Calculated properties

When monoclinic ordered InCl₀.₆I₀.₄ (space group C2/m, monoclinic) is calculated with HSE03, the calculated smallest direct gap is 1.811 eV. When a neutral Ba-on-Ta antisite defect in trigonal Ba₃ScTa₂O₉ (space group P3̄m1, trigonal) (30-atom host supercell) is calculated with r2SCAN, the average outward displacement of the defect's nearest neighbors is 0.303 Å and the maximum host-atom displacement Δr_max is 0.825 Å. When the (010) surface of Mg6InGa5 (space group C2/m) (12.9 Å film) is calculated with r2SCAN+D3(BJ) (remark: doubtful: it includes the strain energy of another functional's geometry), the surface formation energy is 0.94 J m⁻². When monoclinic Ta₃Mo₃C₄N₂ (space group P2, monoclinic) is calculated with HSE06, the calculated energy band gap is 0.00 eV. When the (112̄0) surface of hexagonal Ba₃SnN (space group P6₃/mmc, hexagonal) (15.1 Å slab) is calculated with PBEsol, the surface formation energy is 0.48 J m⁻². When a Sb atom occupying a Ru lattice site in hexagonal Ba₃ZrRu₂O₉ (space group P6₃/mmc, hexagonal) (sublattice concentration 1/4) is calculated with PBEsol, the ΔE_sub is -0.69 eV. When orthorhombic PbSnSe₂ (space group Cmmm, orthorhombic) is calculated with r2SCAN, the atomic volume is 28.4 Å3/atom. We ran HSE06 on a (112̄0)-oriented film of Zr₄GeC₂As (t ≈ 8 Å, outermost Zr atoms replaced with Sc) and found that its vacuum work function is 3.15 eV. When a neutral Co-site vacancy (site 1 of 2) in tetragonal Co₂NiCu (space group I4̄m2, tetragonal) (32-atom host supercell) is calculated with PBEsol, the N(E) within ~0.4 eV of E_F is 1.142 states/eV per atom, the spin polarization near the Fermi level is -67.15 %, the total spin magnetic moment of the cell is 29.37 Bohr magnetons and the largest local spin magnetic moment μ_spin is 1.744 Bohr magnetons. We ran r2SCAN+SOC on a neutral interstitial H atom in tetragonal ordered CaIrGe₀.₅Si₀.₅ (space group P4mm, tetragonal) (24-atom host supercell) and found that its N(E) within ~0.4 eV of E_F is 0.409 states/eV per atom. We ran HSE06 on V3C2 (space group Cmcm) and found that its N(E) within ~0.2 eV of E_F is 0.325 states/eV per atom. When Ge substituting for Sb (7-fold site) in Ba2SrSn2Sb4 (space group C2/m) (1 in 16) is calculated with PBEsol, the ΔE_sub is 0.25 eV. We ran LDA on a Se atom occupying a Si lattice site in chalcopyrite CdSiAs₂ (space group I4̄2d, tetragonal) (sublattice concentration 1/10) and found that its ΔE_sub is 1.88 eV. When rhombohedral Mg₄PtSi₂ (space group R3̄m, rhombohedral) is calculated with r2SCAN+SOC (remark: doubtful: it includes the strain energy of another functional's geometry), the formation enthalpy is -0.35 eV per atom. When a Sb atom occupying a Ta lattice site in monoclinic TaCl₄ (space group C2/m, monoclinic) (sublattice concentration 1/12) is calculated with mBEEF, the calculated width of the largest electronic gap close to E_F is 1.038 eV and the calculated HOMO-LUMO gap is 1.038 eV. When the (110) surface of monoclinic Sc₄Te₄Se (space group C2/m, monoclinic) (3.8 Å slab) is calculated with PBEsol, the E_vac − E_VBM is 4.11 eV. We ran HSE06 on the (112̄0) surface of hexagonal La₂NiCuGe₂ (space group P6̄m2, hexagonal) (8.3 Å slab) and found that its calculated energy band gap is 0.00 eV. We ran HSE06 on a P atom occupying an O lattice site (next to 2 Pb) in orthorhombic K₂PbO₃ (space group Cmc2₁, orthorhombic) (sublattice concentration 1/18) and found that its ΔE_sub is 3.91 eV. We ran MACE-MPA-0 (machine-learned potential) on the (100) surface of CaFeCoC2 (space group I-4m2) (8.5 Å film) and found that its surface formation energy is 1.88 J m⁻². When a Zn atom occupying an In lattice site (site 1 of 6) in trigonal In₆N₃PAs₂ (space group P3m1, trigonal) (sublattice concentration 1/18) is calculated with LDA (remark: doubtful: it includes the strain energy of another functional's geometry), the ΔE_sub is -0.31 eV. When TiNbCo6 (space group Fm-3m) is calculated with LDA, the N(E) within ~0.4 eV of E_F is 1.287 states/eV per atom. When an Au atom occupying a Pd lattice site (next to 7 Mg, 6 Pd and 1 Sn) in monoclinic Mg₅Pd₆Sn (space group P2/m, monoclinic) (sublattice concentration 1/12) is calculated with HSE06, the N(E) within ~0.4 eV of E_F is 0.305 states/eV per atom. When 6H-SiC (space group P63mc) is calculated with HSE06, the calculated width of the largest electronic gap close to E_F is 2.924 eV and the calculated HOMO-LUMO gap is 2.924 eV. Experiment gives it a band gap of 3.02 eV (6H). We ran BEEF-vdW on Sn substituting for Nb (3-fold site) in Nb2CuCS2 (space group P3m1) (1 in 8) (remark: doubtful: it includes the strain energy of another functional's geometry) and found that its ΔE_sub is 4.79 eV.